formula	space group	case	method	remark	surface energy [J/m²]
Be4CdTe5 (100) surface	I-4m2	8.1 Å thick	N12	doubtful: it includes the strain energy of another functional's geometry	0.33
CrTaC2 (110) surface	P4/mmm	8.6 Å thick	HSE06	doubtful: it includes the strain energy of another functional's geometry	2.02
Hg3ZnSe2Te2	R3m	(11-20) surface, 6.6 Å film	HISS	doubtful: it includes the strain energy of another functional's geometry	0.17
CoAgCu4 (110) surface	P4mm	7.3 Å thick	HSE06	doubtful: it includes the strain energy of another functional's geometry	1.14
K2MgH4 (001) surface	I4/mmm	6.7 Å thick	r2SCAN	-	0.14
BaIr2In5 (100) surface	Immm	10.9 Å thick	r2SCAN	-	0.93
ScPtAg (100) surface	P4/nmm	8.7 Å thick	PBEsol	-	1.67
PdAg2GaF6	P-1	(110) surface, 6.5 Å film	PBEsol	-	0.48
CdHg2Zn2Se5 (100) surface	Imm2	6.2 Å thick	PET-OMAD-S (machine-learned potential)	-	0.31
Sr3Cr2O8 (100) surface	C2	12.9 Å thick	PET-OMat-S (machine-learned potential)	-	0.57
W4Ni9 (10-11) surface	R-3m	11.8 Å thick	PBEsol	-	2.89
Ag2Zn3Ga2	C2/m	(001) surface, 19.6 Å film	PET-OMAD-S (machine-learned potential)	-	0.80
AgIn5	P4/mmm	(110) surface, 6.9 Å film	rMS-RPBEl	doubtful: it includes the strain energy of another functional's geometry	0.37
CoSn (10-10) surface	P6_3/mmc	13.3 Å thick	HSE06	doubtful: it includes the strain energy of another functional's geometry	1.42
CaSb (10-10) surface	P6_3/mmc	4.1 Å thick	LDA	doubtful: the cells may differ in a second way, such as a distortion that only some of them made, so their differences needn't come from the stated change	0.65
Ag2GeTe3 (110) surface	Cmc2_1	13.2 Å thick	r²SCAN+SOC	doubtful: it includes the strain energy of another functional's geometry	0.21
SrIrCoB2 (100) surface	I-4m2	3.7 Å thick	PET-OMat-S (machine-learned potential)	-	1.78
Ta8W (100) surface	I4/mmm	4.9 Å thick	PBEsol	-	2.80
TiMo8 (010) surface	C2/m	6.6 Å thick	MACE-MPA-0 (machine-learned potential)	-	2.81
RuRhPtAl3 (010) surface	Amm2	6.2 Å thick	mBEEF	doubtful: it includes the strain energy of another functional's geometry	2.26
YZr2Zn (110) surface	P4mm	4.6 Å thick	r2SCAN	-	1.27
Sc3As2S	Immm	(010) surface, 10.7 Å film	r2SCAN	-	0.68
RhSb	Pnma	(001) surface, 12.6 Å film	vdW-DF3-opt1	doubtful: it includes the strain energy of another functional's geometry	1.20
Sc5IrPt4 (101) surface	P4/mmm	12.8 Å thick	PET-OMat-S (machine-learned potential)	-	1.59
Sc5In2Al (100) surface	I4/mmm	6.7 Å thick	r²SCAN+D3(BJ)-ATM	-	1.31
LaYNiCu (010) surface	Amm2	7.5 Å thick	LDA	doubtful: it includes the strain energy of another functional's geometry	1.26
EuH2 (001) surface	Pnma	13.8 Å thick	HSE06	doubtful: it includes the strain energy of another functional's geometry	0.71
AgCd2GaO4 (100) surface	I-42m	12.8 Å thick	MS-B86bl	doubtful: it includes the strain energy of another functional's geometry	0.94
Lu2S2Te	Immm	(010) surface, 7.8 Å film	HSE06	-	0.42
LaGe (100) surface	Cmcm	4.5 Å thick	PBEsol	-	1.26
CuSnSb (11-20) surface	P3m1	8.1 Å thick	LDA	doubtful: it includes the strain energy of another functional's geometry	0.93
Hf2TiNbN4 (100) surface	I-4m2	6.6 Å thick	MACE-MPA-0 (machine-learned potential)	-	1.30